First-principles data

crystal & space group & system & theory & remark & calculated E$_g$ [eV] & lab value \\
\hline
tetragonal Sc$_2$GaSn$_3$ (001) & I4$_1$/amd & slab thickness = 7.5 Å & r²SCAN+D3(BJ) & - & 0.0 & - \\
hexagonal Hf$_4$AuGeN$_2$ & P$\bar{6}$m2 & - & r²SCAN+SOC & - & 0.0 & - \\
hexagonal YbPt$_2$B (11$\bar{2}$0) & P6$_2$22 & slab thickness = 3.6 Å & hybrid DFT (HSE06) & - & 0.0 & - \\
tetragonal Au$_4$Si (110) & I$\bar{4}$2m & slab thickness = 15.9 Å & HSEsol & - & 0.0 & - \\
tetragonal PdTl$_2$ (101) & I4/mcm & slab thickness = 4.4 Å & DFT (r2SCAN) & - & 0.0 & bulk PdTl2 (C16, I4/mcm): band gap = 0 eV (a metal, no gap) \\
hexagonal Hf$_4$C$_2$AsSe (11$\bar{2}$0) & P$\bar{6}$m2 & slab thickness = 5.1 Å & DFT (r2SCAN) & - & 0.0 & - \\
orthorhombic Au$_5$Cu$_6$Zn (001) & Immm & slab thickness = 17.7 Å & vdW-DF2 & - & 0.0 & - \\
monoclinic RhSeI & P2$_1$/m & nanosheet, 1L nanosheet & rev-vdW-DF2 & - & 1.0 & - \\
Pd6CuAs & I4/mmm & (100) surface, 10.1 Å film & DFT-PBEsol & - & 0.0 & - \\
triclinic RbCl$_3$ (100) & P$\bar{1}$ & slab thickness = 16.5 Å & hybrid DFT (HSE06) & - & 3.8 & - \\
monoclinic niobium(IV) chloride & C2/m & - & PBE0-1/3 & - & 3.4 & - \\
orthorhombic Rb$_2$KOCl (110) & Cmcm & slab thickness = 7.9 Å & DFT-PBEsol & - & 0.9 & - \\
orthorhombic HfSbTe & Immm & - & TM & - & 0.0 & - \\
tetragonal MgLaSn & P4/nmm & - & optB88-vdW & - & 0.0 & - \\
orthorhombic KTlSe$_3$ (110) & Cmc2$_1$ & slab thickness = 18.0 Å & HISS+SOC & - & 1.6 & - \\
Ti3TaMo8 & Immm & (001) surface, 4.8 Å film & hybrid DFT (HSE06) & - & 0.0 & - \\
trigonal Pt$_3$CuAl$_6$ (11$\bar{2}$0) & P3m1 & slab thickness = 6.3 Å & HSE03 & - & 0.0 & - \\
monoclinic ordered Sn$_{0.5}$Ge$_{0.5}$B$_2$O$_3$F$_2$ & Cm & - & DFT (LDA) & - & 4.6 & - \\
rhombohedral RuNi$_3$GeSi$_3$ & R3 & - & DFT (r2SCAN) & - & 0.0 & - \\
orthorhombic Mg$_3$IrCu & Cmcm & - & MVS & - & 0.0 & - \\
tetragonal KHI$_2$ (100) & I4/mcm & slab thickness = 3.9 Å & DFT (r2SCAN) & - & 4.7 & - \\
Sr2AgCuBi2 & Amm2 & - & DFT-PBEsol & - & 0.0 & - \\
cubic Ba$_2$TbSbO$_6$ (110) & Fm$\bar{3}$m & slab thickness = 6.0 Å & HSEsol & - & 3.1 & - \\
rhombohedral ordered In$_{0.6}$Ga$_{0.4}$P$_{0.8}$Sb$_{0.2}$ (11$\bar{2}$0) & R3m & slab thickness = 4.1 Å & N12-SX & - & 2.3 & - \\
monoclinic Pd$_4$Cu$_3$In$_2$ (010) & C2/m & slab thickness = 4.0 Å & hybrid DFT (HSE06) & - & 0.0 & - \\
BaPdSn$_3$ & - & (100)-oriented film, approximately 10 Å thick, with Pt on the outermost Pd sites & HISS+SOC & - & 0.0 & - \\
trigonal ordered Hg$_{0.25}$Zn$_{0.75}$Se & P3m1 & - & HISS & - & 1.5 & - \\
tetragonal Ti$_4$TaAl$_5$ (110) & P4/mmm & slab thickness = 7.9 Å & DFT (r2SCAN) & - & 0.0 & - \\
Co$_3$Pt$_2$Al & - & (110)-oriented film, film thickness ca. 8 Å, Miller indices {110} in the underlying tetragonal lattice, Mn substitution at the outermost Al positions & hybrid DFT (HSE06) & - & 0.0 & - \\
orthorhombic SrPtH$_4$ (001) & Immm & slab thickness = 14.0 Å & GLLB-SC & - & 4.0 & - \\
orthorhombic NaLuSO & Fdd2 & - & HLE17 & doubtful: the cell's symmetry or starting geometry may have kept it from a lower structure & 4.0 & - \\
Cs3RbCa2H8 & Amm2 & - & GW (G0W0@HSE06) & - & 5.7 & - \\